Calculations on a surface Zr atom (bonded to 6 O, and to N of the adsorbate; 1.3 Å below the adsorbate-free surface's top heavy atom) beside intact adsorbed SiH(NMe2)3 on hydroxyl-covered monoclinic ZrO2(-111) with a bridging OH density of 4.5 × 10¹⁴ cm⁻² (adsorbed at an areal density of 0.75/nm²) with r2SCAN+rVV10 (remark: a bond of the surface opens) yield a shortest bond length Zr-O of 2.04 Å, a longest bond length Zr-O of 2.23 Å and a bond length Zr-N (to the adsorbate) of 2.61 Å.